Li2MgSnS4 in P2/m by PET-OMat-S (machine-learned potential) (remark: without LO-TO splitting) -> highest optical phonon frequency at Γ 346 cm⁻¹
Sc2SiTe in R-3m by DFT-r2SCAN -> lattice parameter a 3.994 Å, length of lattice vector c 20.13 Å, density 4.400 g/cm^3, mean nearest-neighbour distance 2.790 Å, avg. distance from Si to its 6 NNs 2.724 Å
CoNiAgIr in Pmm2, +1% uniaxial strain along [010] by DFT-r2SCAN -> magnetic moment per atom 0.9 μB/atom
CdSb2 in I4122 by DFT-r2SCAN -> lattice parameter a 8.716 Å, length of lattice vector c 5.074 Å, density 6.133 g/cm^3, mean nearest-neighbour distance 2.862 Å
Mg2ZrTiO6 in C2/m by r²SCAN+D3(BJ)-ATM -> softest optical mode frequency at q = 0 (negative if unstable) -140.8 cm⁻¹, relative permittivity εr (electronic contribution, averaged over directions) 4.785, static refractive index n(0) averaged over directions 2.188
Al4PAs2Sb in P-42m by PBEsol+D3 (remark: doubtful: it includes the strain energy of another functional's geometry) -> heat of formation -0.3 eV/atom
Ba3SrTa2Se9 in P-3m1 by DFT-r2SCAN -> effective mass of electrons 0.30 m_0
MgInGaTe2S2 in P1 by DFT-PBEsol -> effective mass of electrons 0.17 m_0
TiPt2In in P4/mmm by DFT-PBEsol -> density 13.95 g/cm^3, mean nearest-neighbour distance 2.736 Å, lattice parameter a 3.364 Å, length of lattice vector c 5.819 Å, mean bond length between the Ti site and its 10 nearest neighbours 2.766 Å
Hg3Zn4Te7 in I-4m2 by DFT-PBEsol (remark: doubtful: the gap is so narrow that the bands may be inverted) -> effective mass of electrons 0.02 m_0
InGaAl2N4 in P-42m by PET-MAD-S 1.6 (machine-learned potential) -> heat of formation -1.0 eV/atom
AsCl2Br in P1 by r²SCAN+D3(BJ) -> heat of formation -0.8 eV/atom
Si4CGe3 in Amm2 by DFT-PBEsol -> D(E) averaged from about 0.4 eV below to about 0.4 eV above EF 0.122 states/eV per atom
ScIn2N3 in P-3m1 by SOGGA -> K0 194 GPa
NbWRu6Si4 in I4/mmm by DFT-PBEsol -> D(E) averaged from about 0.4 eV below to about 0.4 eV above EF 0.503 states/eV per atom, G_Hill 123.4 GPa, aggregate Young's modulus Y (VRH) 323.4 GPa, max. Γ phonon freq. (computed cell) 418.2 cm⁻¹, energy of mixing ΔE_mix (reference states: WRu3Si2 and NbRu3Si2, both in space group P4/mmm) -1.525 meV atom⁻¹, Poisson's ratio (Voigt–Reuss–Hill average) 0.310
MgSn2S3 in P-3m1 by DFT-PBEsol -> atomic volume 22 Å3/atom